| formula | case | method | Wiberg index of the scissile Si–Ge bond to the leaving group | IAO partial charge of the central Si [e] | IAO partial charge of the leaving germanium atom [e] | Wiberg bond index of the forming Si–O bond |
|---|---|---|---|---|---|---|
| the first transition state in the aqueous cleavage of the Si-Ge bond of SiH2(GeH3)-GeH3 (a cluster model of SiGe) by water | 6 further explicit waters, in pure water, associative path; at this point: Si-O forms and 2 H transfers | ωB97M-V/SMD//B3LYP-D4 | 0.96 | 0.58 | 0.17 | 0.38 |